When gaseous Ru(CH3)I(CO)2 is calculated with ωB97X-D3(BJ), the μ is 2.63 D.
We ran ωB97X-D3(BJ) on gaseous Mo((CH3)3CN)2(N(CH3)2)(HCOO) and found that its μ is 2.83 D.
We ran ωB97X-D3(BJ) on gaseous CrO(OH)Cl2I (remark: hybrids probably favor this open-shell state too much) and found that its μ is 1.85 D.
When gaseous Ta(CH3O)2I3 is calculated with ωB97X-D3(BJ), the μ is 0.75 D.
When gaseous Mo(CH3C(O)O)Cl4 is calculated with ωB97X-V, the μ is 3.30 D.
When gaseous Zr(OH)2F2 is calculated with ωB97X-D3(BJ), the μ is 3.34 D.
We ran ωB97X-D3(BJ) on gaseous Hf(N(CH3)2)2(HCOO)Cp and found that its μ is 0.63 D.
When gaseous BCl2GeH2Cl is calculated with ωB97X-D3(BJ), the μ is 1.81 D.
When gaseous MgCpPh (name: (cyclopentadienyl)(phenyl)magnesium) is calculated with ωB97M-V without VV10//ωB97X-D3(BJ), the dipole moment μ is 1.39 D.
We ran rev-vdW-DF2 on gaseous Ni(C11H17O2)2 (C11H17O2 has SMILES C=CCCCCC(C(C)=O)=C(C)[O-]) (corresponding to the crystal of space group P2/c with a primitive cell of 2 formula units) and found that its μ is 0.18 D and its average Ni–O bond length is 1.830 Å.
We ran ωB97M-V without VV10//ωB97X-D3(BJ) on gaseous Fe(CO)4(PF3) (name: tetracarbonyl(trifluorophosphine)iron) and found that its dipole moment μ is 0.41 D.
We ran ωB97X-D3(BJ) on gaseous Nb(OOH)I4 and found that its μ is 2.04 D.
We ran ωB97X-D3(BJ) on gaseous Al(CH3S)(CH3)2 and found that its μ is 1.82 D.
We ran ωB97X-D3(BJ) on gaseous Ti(PH2)Cl3 and found that its μ is 0.86 D.
We ran rev-vdW-DF2 on gaseous Cr(py)(CO)3 (corresponding to the crystal of space group P21/c with a primitive cell of 4 formula units) and found that its μ is 5.26 D, its lowest vibrational frequency in the harmonic approximation is 27 cm^-1, its average Cr–C bond length is 2.057 Å and its average Cr–N bond length is 2.199 Å.
We ran ωB97X-D3(BJ) on gaseous Ru(OH)F4I (remark: spin-contaminated) and found that its μ is 3.21 D.
We ran ωB97X-D3(BJ) on gaseous NbH3(NH2NH)Cp and found that its μ is 3.41 D.
When gaseous Re(C13H19)(CO)2 (C13H19 has SMILES C=CCCc1c(C)c(C)c(C)[c-]1C) (corresponding to the crystal of space group P21/c with a primitive cell of 4 formula units) is calculated with rev-vdW-DF2, the μ is 5.72 D and the average Re–C bond length is 2.198 Å.
When gaseous Al(NH2)F2 is calculated with ωB97X-D3(BJ), the μ is 2.55 D.
When gaseous HfCl2F2 is calculated with ωB97X-D3(BJ), the μ is 0.01 D.
When gaseous Rh(N(CH3)2)Cl2 is calculated with ωB97X-D3(BJ) (remark: a ground state's spin is unsure), the μ is 4.47 D.
When gaseous Sn(SiHClCH3)(CH3)3 is calculated with ωB97X-D3(BJ), the μ is 2.12 D.
We ran ωB97X-D3(BJ) on gaseous WH3(CH3)3 and found that its μ is 2.18 D.
When gaseous NiH(NO) is calculated with ωB97X-D3(BJ) (remark: spin-contaminated), the μ is 1.98 D.